DFT results

## SrMg$_{5}$Sn$_{2}$ intermetallic in No. 71, (121) face
DFT (r2SCAN) results
surface formation energy: 0.6 J/m^2

## Hf$_{3}$GeO$_{8}$ in No. 121, (105) face
DFT (r2SCAN) results
surface formation energy: 1.7 J/m^2

## Ti8W7 in P42/mnm, (111) surface
DFT (r2SCAN) results
surface formation energy: 2.5 J/m^2

## Co$_{6}$GaSn intermetallic in No. 123, (113) face
DFT (r2SCAN) results
surface formation energy: 1.8 J/m^2

## FeCo$_{6}$Ga$_{3}$ intermetallic in No. 11, (010) face
DFT (r2SCAN) results
surface formation energy: 1.9 J/m^2

## YCu$_{2}$Si$_{2}$ (yttrium copper silicide) in No. 139, (112) face
DFT (r2SCAN) results
surface formation energy: 1.5 J/m^2

## In2SbP in I-42d, (101) surface
r2SCAN+rVV10 results
surface formation energy: 0.8 J/m^2

## Ba$_{3}$Lu$_{4}$O$_{9}$ (barium lutetium oxide) in No. 155, (01$\bar{1}$2) face
DFT (r2SCAN) results
surface formation energy: 0.9 J/m^2

## fergusonite lutetium niobate, (010) face
DFT (r2SCAN) results
surface formation energy: 0.8 J/m^2

## Y$_{3}$HfN$_{4}$ (yttrium hafnium nitride) in No. 65, (201) face
DFT (r2SCAN) results
surface formation energy: 1.2 J/m^2

## In3AsP2 in Cc, (33-1) surface
r2SCAN+rVV10 results
surface formation energy: 0.8 J/m^2

## In7GaP8 in F-43m, (100) surface
r2SCAN+rVV10 results
surface formation energy: 1.1 J/m^2

## MnNi$_{3}$Ge$_{2}$ (manganese nickel germanide) in No. 11, (100) face
DFT (r2SCAN) results
surface formation energy: 1.2 J/m^2

## BaTaO$_{3}$ (barium tantalum oxide) in No. 221, (221) face
DFT (r2SCAN) results
surface formation energy: 1.3 J/m^2

## Hf$_{2}$ZnN (hafnium zinc nitride) in No. 63, (011) face
DFT (r2SCAN) results
surface formation energy: 2.0 J/m^2

## Cu$_{2}$GeTe$_{3}$ (copper germanium telluride) in No. 44, (010) face
r2SCAN+rVV10 results
surface formation energy: 0.5 J/m^2

## FeSi-type ruthenium monosilicide in No. 198, (321) face
DFT (r2SCAN) results
remark: may be polar
surface formation energy: 2.5 J/m^2

## Pr$_{2}$BiO$_{2}$ (praseodymium bismuth oxide) in No. 139, (101) face
DFT (r2SCAN) results
surface formation energy: 0.8 J/m^2

## TiNb$_{3}$C$_{4}$ (titanium niobium carbide) in No. 65, (010) face
DFT (r2SCAN) results
surface formation energy: 1.6 J/m^2

## LiBaAlF6 in P21/c, (021) surface
DFT (r2SCAN) results
remark: perhaps lowered by a distortion
surface formation energy: 0.5 J/m^2

## BaCu$_{2}$O$_{2}$ (barium copper oxide) in No. 141, (100) face
DFT (r2SCAN) results
surface formation energy: 0.7 J/m^2

## YZnGe (yttrium zinc germanide) in No. 194, (0001) face
DFT (r2SCAN) results
surface formation energy: 1.5 J/m^2

## InGa$_{2}$N$_{3}$ (indium gallium nitride) in No. 36, (010) face
r2SCAN+rVV10 results
surface formation energy: 1.9 J/m^2

## calcite-type gallium borate in No. 167, (01$\bar{1}$8) face
DFT (r2SCAN) results
surface formation energy: 1.1 J/m^2

## ScFeGe in P-62m, (10-10) surface
DFT (r2SCAN) results
surface formation energy: 1.7 J/m^2

## MgBe$_{2}$Te$_{3}$ (magnesium beryllium telluride) in No. 9, (101) face
DFT (r2SCAN) results
surface formation energy: 0.4 J/m^2

## NiTeO$_{4}$ in No. 14, (10$\bar{1}$) face
DFT (r2SCAN) results
surface formation energy: 1.1 J/m^2

## RaGeS3 in P21/c, (10-1) surface
r2SCAN+rVV10 results
remark: perhaps lowered by a distortion
surface formation energy: 0.5 J/m^2

## Co$_{21}$Ga$_{2}$B$_{6}$ (cobalt gallium boride) in No. 225, (110) face
DFT (r2SCAN) results
surface formation energy: 2.5 J/m^2

## La2ZnBi4 in P-4m2, (113) surface
r2SCAN+rVV10 results
surface formation energy: 0.8 J/m^2

## CaGa$_{4}$O$_{7}$ (calcium gallium oxide) in No. 15, (201) face
DFT (r2SCAN) results
surface formation energy: 1.2 J/m^2

## Zn$_{8}$TeSe$_{7}$ in No. 115, (110) face
DFT (r2SCAN) results
surface formation energy: 0.6 J/m^2